α-cristobalite SiO2(101) with 4.9 single silanols per nm², Ni atom (in C3NiO3; bonded to 3 C, and to O of the surface) of the adsorbed product of the step Ni(CO)4 → Ni(CO)3* + CO, coverage 0.61 per nm² by PBEsol ΔSCF on r2SCAN+rVV10 geometries (remark: its lab check passed, but had no case like this; its calibration, in a metal, may not carry over; the product may have lower forms; less sure for a transition metal in a compound) -> E_B(Ni 2p3/2) (adsorbate-free surface E_vac = 0, calibrated to one experimental line) 860.12 eV
Ge(001)-(2×1)-H surface, reaction GaCH3(g) + H* → GaH(CH3)* (insertion in a surface bond) at a surface Ge atom, 2.56 nm² surface cell by ωB97M-V//r2SCAN+rVV10 (remark: not checked against measurements) -> ΔE_ads before reaction (negative if bound) -0.28 eV, reaction energy ΔE, separated reactants → product -1.25 eV
the reaction NH3* + Br* → NH2* + HBr* on Mo(321) precovered with 6.3 Br per nm², 1.11 nm² cell by RPBE//rev-vdW-DF2 -> activation energy of the reverse reaction from the separately adsorbed products 0.79 eV
AlSb, vanadium substitutional on Al by DD-RSH-CAM (remark: this method missed its lab check) -> maximum stable charge state 0.00 e, lower limit of the stable charge states -1 e
hydroxyl-covered (0001) face of alpha-Al₂O₃ with 15.3 bridged OH groups/nm², band of the twist of CH2 bonded to two C (the lower in wavenumber of 2 such; one mode per cell) at the reacting site after the step Ru(chd)(CO)3 → Ru(chd)(CO)2* + CO (chd = 1,3-cyclohexadiene), cell area 1.4 nm² by r2SCAN+rVV10 (remark: such values missed their lab check in r2SCAN+rVV10; the product may have lower forms) -> harmonic frequency ω 1206 cm⁻¹, ν̃_harm with H replaced by ²H 926 cm⁻¹
amorphous In-Ga-Zn oxide (In:Ga:Zn = 1:4:1), Ga atom (bonded to 4 O; 3.90 Å from the defect) at an O vacancy (charge +2; the missing O was bonded to 1 In, 1 Ga and 1 Zn; nearest metals Zn at 2.2 Å, In at 2.4 Å, Ga at 2.7 Å, Ga at 3.2 Å and Ga at 3.8 Å) by r2SCAN (remark: such values missed their lab check; a learned potential made the glass) -> ⁷¹Ga quadrupole coupling C_Q (eQV_zz/h) -8.6 MHz, EFG asymmetry parameter η 0.61
GaN(101̄0) surface with one NH₂ on every surface Ga atom and one H on every surface N atom, etch step *NH + HF(g) → F (held as an anion, near the surface but with no covalent bond to it) + *NH-H (HF splitting its H-F bond), 0.99 nm² surface cell by HSE06-D3(BJ)//r2SCAN+rVV10 (remark: not checked against measurements; other bonds change too) -> ΔE (separated reactants → product) -1.09 eV
Ti in P6₃/mmc, Se substituting for Ti at the unstable stacking fault for 1/3[1̄21̄0] slip on (101̄0) by r2SCAN (remark: this method probably overstates the magnetism) -> magnetic moment of the selenium atom on the lattice site closest to the fault 0.04 μB, magnetic moment of the selenium atom at a site remote from the fault plane 0.00 μB
amorphous In-Ga-Zn-O (In:Ga:Zn = 4:1:1), O atom (bonded to 1 In, 1 Ga and 2 Zn; to 1 In, 1 Ga and 1 Zn without the defect; 3.55 Å from the defect) at an O vacancy with one H 3.5 Å away (charge -1; as H on metal; the missing O was bonded to 2 In and 1 Ga; the metals nearest to the vacant site are In at 1.7 Å, In at 1.8 Å, In at 2.1 Å, In at 3.0 Å and In at 3.6 Å) by r2SCAN (remark: such values missed their lab check; a learned potential made the glass; it may ionize in a larger cell; metals trap two of the electrons, and in HSE06 such forms are almost never as stable as charge +1) -> nuclear quadrupole coupling constant C_Q of ¹⁷O 2.58 MHz, EFG asymmetry parameter η 0.33
the reactant complex of the gas-phase ligand exchange Ga(CH3)2F + Al(CH3)3 → Ga(CH3)3 + Al(CH3)2F, singlet by ωB97X-D3(BJ) -> Ga-F bond length (bond that breaks during the reaction) 1.79 Å, bond order (Mayer) of the Ga–F bond broken on going from reactants to products 0.92, Al-C bond length (bond that breaks during the reaction) 2.17 Å, bond order (Mayer) of the Al–C bond broken on going from reactants to products 0.56, Ga–C separation for the bond created by the reaction 2.12 Å, Mayer bond order of the new Ga–C bond made by the reaction 0.57
zinc-blende AlAs in F-43m, Mn migration by the interstitial mechanism, path: the lowest for long-range travel, charge +2 by HSE06 (remark: not checked against measurements) -> migration barrier E_m 0.93 eV, ΔV_m (> 0 if the migration barrier rises under compression) 3.4 Å³, dE_m/dε for in-plane biaxial strain, (001) plane (ε > 0 in tension) -17 meV/%, min. dE_m/dε over orientations (uniaxial stress ∥ [110], tensile ε > 0) -20 meV/%, largest (most positive) strain coefficient of the migration energy among orientations, under uniaxial tension along [110] 3 meV/%
Si–Si bond cleavage in the silicon cluster model SiH₂F-SiH₃ by HF₂⁻ in the presence of NH₄⁺ in aqueous solution, 3 additional explicit water molecules, 1 M preassociated etchant, alternative associative pathway, not the lowest path found by ωB97M-V/C-PCM//B3LYP-D4 (remark: this method missed its lab check) -> Gibbs free energy of activation ΔG‡ at 25 °C for the greatest climb from the reactants or any previously reached minimum 81.8 kJ/mol
gas-phase protolysis TaH3Cp2 + CH3CH2OH → TaH3(CH3CH2O)Cp + CpH by transition-state theory with Eckart tunneling on PBE0-D3(BJ)//ωB97X-D3(BJ) (remark: the same calculation in ωB97M-V missed its lab check on rates; part of the path wasn't followed, so the barrier may be higher) -> decadic logarithm of the reaction rate constant in cm³ per molecule per second at 100 °C in the high-pressure limit -32.2, decadic logarithm of the reaction rate constant in cm³ per molecule per second at 200 °C in the high-pressure limit -28.5, decadic logarithm of the reaction rate constant in cm³ per molecule per second at 300 °C in the high-pressure limit -26.0, decadic logarithm of the reaction rate constant in cm³ per molecule per second at 400 °C in the high-pressure limit -24.2
CSi in P6₃mc, B substituting for Si at an a-type threading edge dislocation (TED), polytype 4H, 1/3⟨11-20⟩(11̄00) slip system, ξ = [0001], minimum-energy core among those found, linear defect density of 1 per 10.1 Å by r2SCAN (remark: not checked against measurements) -> (0/-1) transition level above the bulk valence band maximum for the defect at the dislocation core 1.08 eV, ε(0/-1) − E_VBM in the bulk 0.10 eV
amorphous In-Ga-Zn-O (In:Ga:Zn = 1:1:2), In atom (with a share of the trapped electrons; neighbours O at 2.10, 2.19, 2.20 and 2.30 Å; nearest metal Zn at 2.87 Å; 1.86 Å from the defect) at an O vacancy (charge 0; the missing O was bonded to 1 In, 1 Ga and 2 Zn; nearest metals Zn at 1.8 Å, In at 1.9 Å, Zn at 1.9 Å, Ga at 2.5 Å and Zn at 3.4 Å) by r2SCAN (remark: such values missed their lab check, which had only other elements; a learned potential made the glass) -> ¹¹⁵In quadrupolar coupling constant C_Q -180 MHz, EFG asymmetry parameter η 0.14
gaseous PO(OMe)2, name: dimethoxooxophosphorus by G0W0@ωB97X-D3(BJ)//ωB97X-D3(BJ) (remark: not checked against measurements) -> binding energy of the occupied level numbered 1 from the HOMO, degenerate sets counted once 9.1 eV, binding energy of the occupied level numbered 2 from the HOMO, degenerate sets counted once 11.4 eV, binding energy of the occupied level numbered 3 from the HOMO, degenerate sets counted once 11.7 eV, binding energy of the occupied level numbered 4 from the HOMO, degenerate sets counted once 12.0 eV, binding energy of the occupied level numbered 5 from the HOMO, degenerate sets counted once 12.8 eV, binding energy of the occupied level numbered 6 from the HOMO, degenerate sets counted once 13.2 eV
polar orthorhombic (Pca21) Hf₀.₅Zr₀.₅O₂ with Ga on 3.12% of the cation sites and F on 1.56% of the anion sites, fully relaxed, one Zr₁₆Hf₁₅GaO₆₃F special quasirandom structure (SQS), single-domain, x_1 along the long axis and x_3 along P, with P referenced to fluorite by r2SCAN (remark: not checked against measurements) -> second-order elastic constant C44 85 GPa, second-order elastic constant C55 81 GPa, second-order elastic constant C66 121 GPa
a single Mo adatom on Ru(0001) with a quarter monolayer of I by r2SCAN+rVV10 (remark: not checked against measurements; the search for paths was incomplete; the slab's magnetism may be an artefact; the added element's arrangement is assumed) -> adatom migration barrier for hopping in the most favourable direction 0.562 eV
zinc-blende GaAs in F-43m, interstitial Cr, charge +1, 5 unpaired electrons by r2SCAN -> radial distance R of the 4 nearest As atoms from Cr 2.55 Å, Cr–As stretching force constant for the 4 nearest As neighbors 4.1 eV/Å², radial distance R of the 6 nearest Ga atoms from Cr 2.89 Å, Cr–Ga stretching force constant for the 6 nearest Ga neighbors 1.1 eV/Å²
amorphous HfOF₂, reaction HfH3* + F* + SiH4(g) → HfH4* + SiH3F(g) at a top Hf atom (originally bonded to 6 F), 1.39 nm² surface cell by RPBE//r2SCAN+rVV10 (remark: not checked against measurements; one site of one small amorphous model) -> ligand-uptake reaction energy 0.58 eV
beta-Si3N4 in P63/m, Ag on Si's site, charge -1, spin 1, about Cs symmetry, nucleus: Si with 4 N at 1.69 to 1.74 Å, 3.19 Å from the atom with the most spin, mean of 2 alike by r2SCAN on HSE06 geometries (remark: the isotropic part lacks core polarization) -> isotropic ²⁹Si hyperfine parameter A_iso 7.07 MHz, A_dip(²⁹Si) (A∥ = A_iso + 2A_dip) -0.74 MHz
SiHCl2 adsorbed on Si-terminated CoSi2(111) precovered with 1.8 PF3 per nm², 1.12 nm² cell by rev-vdW-DF2 -> q_ads (Bader) -0.10 e, work function shift upon adsorption 0.29 eV, highest-frequency harmonic mode of the adsorbate 2100 cm⁻¹
ordered Hf₀.₅Zr₀.₅O₂ in Pc, Y substitutional on Zr, M_tot = 1 μ_B at q = 0, M_tot = 0 μ_B at q = -1 by HISS (remark: the same atoms are lower as another defect; such values missed their lab check) -> vertical emission energy for radiative capture of an electron by the defect in charge state 0 3.99 eV
cubic BN, C substitutional on B paired with a Mg substitutional on B, charge -2, C1 symmetry, local vibrational mode: the only one by RPBE at r2SCAN's lattice (remark: may lie within the host's longitudinal optical band) -> harmonic frequency ω 1342 cm⁻¹
a-InGaZnO₄, reaction Zn-O + CH3OH → Zn-OCH3 + H-O of one molecule with one Zn-O bond, at one 1.99 Å bond picked as typical, with the attacked Zn bonded to 5 O, and the leaving O to 3 Zn and 1 Ga at angles of 101°, 105° and 132° to the bond, with the molecule beside it, before it reacts by r2SCAN+rVV10 (remark: a learned potential made the glass; other bonds change too) -> internuclear distance r between the attacked zinc and the leaving oxygen 2.26 Å, Zn(attacked)–O(molecule) distance 2.04 Å, distance between the O of the molecule and the transferred H 1.07 Å, O(leaving)–H(transferred) distance 2.27 Å
a-La₂Si₂O₇, reaction Si-O + HCl → Si-Cl + H-O of one molecule with one Si-O bond, reaction at Si in 4-fold O coordination, cleaving a representative 1.69 Å bond to O that is linked to 2 Si and 1 La at 90° and 135° to the cleaved bond by r2SCAN+rVV10 (remark: this method missed its lab check on reaction energies; a learned potential made the glass; other bonds change too; the search is unsure in glasses with a metal; includes a lasting rearrangement of the glass) -> reaction energy relative to the gas-phase molecule and the pristine glass (negative = exothermic) 2.62 eV
gas-phase reaction H2O + SiCl(OSiH3)3 → HCl + Si(OH)(OSiH3)3, second reactant: a molecular model of a chloride; surface modeled: silica by transition-state theory with Eckart tunneling on ωB97M-V//ωB97X-D3(BJ) (remark: not checked against measurements) -> decadic logarithm of the reaction rate constant in cm³ per molecule per second at 100 °C in the high-pressure limit -24.7, decadic logarithm of the reaction rate constant in cm³ per molecule per second at 200 °C in the high-pressure limit -22.5, decadic logarithm of the reaction rate constant in cm³ per molecule per second at 300 °C in the high-pressure limit -21.0, decadic logarithm of the reaction rate constant in cm³ per molecule per second at 400 °C in the high-pressure limit -19.9
the reaction AlCl3* → AlCl2* + Cl* on Al/Ni-terminated NiAl(110) precovered with 3.0 (EtCp) per nm², 1.64 nm² cell by rev-vdW-DF2 (remark: this method missed its lab check on clean surfaces' barriers) -> activation energy from the adsorbed reactant 0.53 eV
reaction ScCp3* → Sc(cyclo[CCHCHCHCH])Cp2* + H* on Al/Sc-terminated Al3Sc(111) precovered with 6.9 H per nm², surface cell area 2.03 nm² by harmonic transition-state theory on optB88-vdW//rev-vdW-DF2 (remark: the same calculation in rev-vdW-DF2 missed its lab check on clean surfaces' barriers; the surface itself rearranges; the search may have missed a lower arrangement of the layer; any barrier to entering the layer is left out; only an estimate, as no saddle converged; may be too fast, as any rise to the separated fragments isn't counted) -> log10 of the reactive sticking probability at 300 °C, assuming no blocking by the layer -0.2
B₂Ti in P6/mmm, Cd diffusion via vacancies, substitutional on the Ti site, paired with a Ti vacancy, chemical potentials limited by the elemental phases or spontaneous vacancy formation, competing compounds neglected by RPBE on r2SCAN geometries (remark: the same calculation in r2SCAN missed its lab check; may not be converged with the cell's size; diffusion in real samples may be far faster) -> activation energy for diffusion including vacancy formation in the titanium-rich limit 10.03 eV, activation energy for diffusion including vacancy formation in the boron-rich limit 6.92 eV
bare Rh(111), reaction WF6 → WF5* + F* (dissociative adsorption), 0.99 nm² cell by r2SCAN+rVV10 (remark: r2SCAN+rVV10's magnetism here may be an artefact) -> ΔZPE_ads before reaction -0.01 eV, ΔE_ZPE of the product state, referenced to the separated reactants -0.04 eV
a-Al₂SiO₅, reaction Al-O + NH3 → Al-NH2 + H-O of one molecule with one Al-O bond, one bond selected for low E_TS, r = 1.7 Å, CN(attacked Al) = 4 O, CN(leaving O) = 2 Al, θ(Al–O–Al) = 126° by transition-state theory on r2SCAN+rVV10 (remark: not checked against measurements; a learned potential made the glass; other bonds change too; may be several orders of magnitude too high; the search is unsure in glasses with a metal; the attacked bond doesn't fully break; no tunnelling or back reaction) -> log10 per-bond rate (s⁻¹, equilibrated with 1 bar of gas, 25 °C) 2.8